DFT results

With PW91, we obtain for GeSc2Te3S (Imm2) (remark: doubtful: it includes the strain energy of another functional's geometry) a formation energy of -0.9 eV per atom.
With r2SCAN meta-GGA, we obtain for an ultrathin sheet of WSTe (P-3m1) (1L nanosheet) (remark: doubtful) an ionization energy of 5.9 eV.
Calculations on ordered AlAs0.25P0.75 (P63mc) with GFN1-xTB (tight binding) yield a volume of 21 Å³ per atom.
With PBE+D3(BJ), we obtain for an ultrathin sheet of brucite MgH2O2 (P-3m1) (5 monolayers) a cleavage energy of 0.6 J/m².